Calculated properties

the (010) Rh3B surface [Cmcm] was studied in r2SCAN meta-GGA, where its ΔE_ads(CO) at the r²SCAN level equals -2.102 eV.
Within r2SCAN meta-GGA, MgPd8Sb2 [Immm] is found to have a ΔE_ads(CO) at the r²SCAN level of -1.85 eV.
ZrNb2C3 [Immm] was studied in r2SCAN meta-GGA, where its ΔE_ads(CO) at the r²SCAN level equals -0.752 eV.
Within r2SCAN meta-GGA, the (0001) Ni3Ti-type HfPt3 surface is found to have a ΔE_ads(CO) at the r²SCAN level of -1.841 eV.
Within r2SCAN meta-GGA, Pd4S [P-421c] (remark: −2.01 eV and −1.73 eV on other faces) is found to have a ΔE_ads(CO) at the r²SCAN level of -2.10 eV.
Within r2SCAN meta-GGA, the (0001) Pt3B surface [P6322] is found to have a ΔE_ads(CO) at the r²SCAN level of -1.888 eV.
Within r2SCAN meta-GGA, the (100) rocksalt titanium carbide surface [Fm-3m] is found to have a ΔE_ads(CO) at the r²SCAN level of -1.41 eV.
Within r2SCAN meta-GGA, the (0001) NaCu3Sb2 surface [R-3m] (slab: large) is found to have a ΔE_ads(CO) at the r²SCAN level of -0.28 eV.
Within r2SCAN meta-GGA, BaPtSi3 [I4mm] is found to have a ΔE_ads(CO) at the r²SCAN level of -1.12 eV.
Within r2SCAN meta-GGA, the (103) Magnéli phase Ti6O11 surface is found to have a ΔE_ads(CO) at the r²SCAN level of -1.095 eV.
Within r2SCAN meta-GGA, MgTi5N6 [C2/m] is found to have a ΔE_ads(CO) at the r²SCAN level of -0.66 eV.
Within r2SCAN meta-GGA, the (31-2) TiNb4C4 surface [C2/m] (slab: large) is found to have a ΔE_ads(CO) at the r²SCAN level of -2.488 eV.
The (111) surface plane of Pt (platinum) (slab: large) was studied in r2SCAN meta-GGA, where its ΔE_ads(CO) at the r²SCAN level equals -1.911 eV.
the (112) TiRhCu2 surface [I4/mmm] was studied in r2SCAN meta-GGA, where its ΔE_ads(CO) at the r²SCAN level equals -1.46 eV.
the (111) L12 ScPt3 surface [Pm-3m] was studied in r2SCAN meta-GGA, where its ΔE_ads(CO) at the r²SCAN level equals -2.095 eV.
Within r2SCAN meta-GGA, the (001) Zr2TcAu surface [P4/mmm] is found to have a ΔE_ads(CO) at the r²SCAN level of -3.546 eV.
the (100) MoRu4Ga3 surface [I4/mmm] was studied in r2SCAN meta-GGA, where its ΔE_ads(CO) at the r²SCAN level equals -2.175 eV.
Within r2SCAN meta-GGA, the (011) surface of MnP-type PtGe [Pnma] is found to have a ΔE_ads(CO) at the r²SCAN level of -0.682 eV.
the (111) Ni2Zn3Si surface [Fd-3m] was studied in r2SCAN meta-GGA, where its ΔE_ads(CO) at the r²SCAN level equals -1.34 eV.
Within r2SCAN meta-GGA, the (001) AgV4O10 surface [Cm] (slab: large) is found to have a ΔE_ads(CO) at the r²SCAN level of -0.093 eV.
the (221) Mn3Pd5 surface [Cmmm] was studied in r2SCAN meta-GGA, where its ΔE_ads(CO) at the r²SCAN level equals -1.833 eV.
Within r2SCAN meta-GGA, the (110) surface of Al2GeTe [I-42d] (slab: large) is found to have a ΔE_ads(CO) at the r²SCAN level of -0.61 eV.
the (010) Pu2Pt3 surface [Cmce] (slab: large) was studied in r2SCAN meta-GGA, where its ΔE_ads(CO) at the r²SCAN level equals -1.516 eV.
the (110) Mg2Ir5BeB2 surface [P4/mbm] was studied in r2SCAN meta-GGA, where its ΔE_ads(CO) at the r²SCAN level equals -2.351 eV.
Co2GaGe2 [P-3m1] was studied in r2SCAN meta-GGA (remark: −1.92 eV on another face), where its ΔE_ads(CO) at the r²SCAN level equals -1.31 eV.
the (110) TaFeSi2 surface [Immm] (slab: large) was studied in r2SCAN meta-GGA, where its ΔE_ads(CO) at the r²SCAN level equals -1.46 eV.
Within r2SCAN meta-GGA, Ti5Si3 [P63/mcm] (remark: −3.35 eV and −4.97 eV on other faces) is found to have a ΔE_ads(CO) at the r²SCAN level of -3.517 eV.
Within r2SCAN meta-GGA, the (113) Ti2GaSi3 surface [Amm2] is found to have a ΔE_ads(CO) at the r²SCAN level of -1.42 eV.
The (001) surface of Pd5Au2Sb [I4/mmm] was studied in r2SCAN meta-GGA, where its ΔE_ads(CO) at the r²SCAN level equals -1.77 eV.
Within r2SCAN meta-GGA, Pd2ZrGe [P63/mmc] (slab: large) (remark: −1.57 eV and −2.46 eV on other faces) is found to have a ΔE_ads(CO) at the r²SCAN level of -2.33 eV.
Within r2SCAN meta-GGA, the (10-10) surface plane of akdalaite (Al5O7(OH)) is found to have a ΔE_ads(CO) at the r²SCAN level of -0.45 eV, a ΔE_ads(N2) at the r²SCAN level of -0.12 eV and a r2SCAN adsorption energy difference (CO minus N2) of -0.33 eV.
the (0001) Nb2SnB surface [P63/mmc] was studied in r2SCAN meta-GGA, where its ΔE_ads(CO) at the r²SCAN level equals -2.99 eV.